- hexagonal Ti4ZnGeC2 (No. 187), fluorine-for-carbon substitution, sublattice concentration 1/8: HSE06 substitution energy -0.54 eV
- orthorhombic GeSi11 (No. 21), tin-for-germanium substitution, sublattice concentration 1/4: PBEsol substitution energy 0.49 eV